DFT (r2SCAN) gives Al2S3 (Cc, #9) a net moment of 0.0 μB/atom.